Calculated properties

r2SCAN on HSE06 geometries run on cubic GaP, phosphorus–gallium divacancy (VP–VGa), charge +2, spin 1, about Cs symmetry, nucleus: P with 4 Ga at 2.36 to 2.37 Å, 3.89 Å from the atom with the most spin, mean of 2 alike (remark: the isotropic part lacks core polarization) finished: isotropic ³¹P hyperfine coupling constant = 21.5 MHz, b(³¹P) (A∥ = a + 2b) = 7.91 MHz
HSE run on zinc-blende InP (F-43m), P self-interstitial (P_i), charge 0, spin 1/2, about Cs symmetry, nucleus: P with 1 P at 2.13 Å and 3 In at 2.45 to 2.94 Å, part of the defect and with the most spin (remark: the isotropic part lacks core polarization) finished: isotropic ³¹P hyperfine coupling constant = 42.8 MHz, b(³¹P) (A∥ = a + 2b) = 191 MHz